Calculated properties

Cl substituting for Ni at the (011) twin boundary in MnP-type NiSi, 1.51 solute atoms per nm² | DFT (PBEsol) (remark: not checked against measurements) | segregation energy relative to the equivalent site in bulk NiSi (negative if bound), most stable site -0.81 eV